First-principles data

InGaZnO$_{4}$ in a low-density amorphous state at 5.53 g/cm³, O atom (neighbours Ga at 1.86 Å (which has 4 O), In at 2.10 Å (5 O), In at 2.10 Å (4 O); 2.46 Å from the defect) at interstitial H (charge 0; as H on metal; nearest metals Zn at 1.8 Å, In at 2.2 Å, In at 3.0 Å, Zn at 3.1 Å and Zn at 3.3 Å); HSE06 on r2SCAN geometries (remark: a learned potential made the glass; the structure isn't a minimum in HSE06; this form is never the stable one in HSE06); ¹⁷O Fermi contact term: -18.1 MHz; smallest-magnitude principal value of the ¹⁷O hyperfine tensor: -10.4 MHz; principal ¹⁷O hyperfine coupling constant of intermediate magnitude: -10.5 MHz; ¹⁷O hyperfine principal value (largest in magnitude): -33.4 MHz
Ga$_{2}$O$_{3}$ in the amorphous state, O atom (neighbours Ga at 1.85 Å (which has 4 O), Ga at 1.86 Å (4 O), Ga at 1.91 Å (3 O); 2.91 Å from the defect) at an O vacancy holding one H (charge 0; as H on metal; the missing O was bonded to 3 Ga; nearest metals Ga at 1.8 Å, Ga at 2.0 Å, Ga at 2.2 Å, Ga at 3.2 Å and Ga at 3.3 Å); r²SCAN (remark: not checked against measurements; a learned potential made the glass; this form is never the stable one in HSE06); ¹⁷O Fermi contact term: -97.0 MHz; smallest-magnitude principal value of the ¹⁷O hyperfine tensor: -89.0 MHz; principal ¹⁷O hyperfine coupling constant of intermediate magnitude: -90.0 MHz; ¹⁷O hyperfine principal value (largest in magnitude): -113 MHz